{"formula": "MgHfZn2", "sg": "P3", "xc": "DFT-r2SCAN", "enthalpy of formation [eV atom⁻¹]": -0.19}